Simulation summary

rev-vdW-DF2 gives CH3CHI on the (111) face of rhodium precovered by N,N′-dimethylacetamidinate at 2.5 per nm² (1.57 nm² cell, Me-amd: N,N'-dimethylacetamidinate) a shortest interfacial C–Rh bond, adsorbate C to surface Rh of 2.02 Å, a shortest interfacial I–Rh bond, adsorbate I to surface Rh of 2.65 Å, a longest intra-adsorbate C-H bond length of 1.11 Å, a d_C–C of the adsorbed species of 1.51 Å and an intra-adsorbate C–I bond length of 2.25 Å.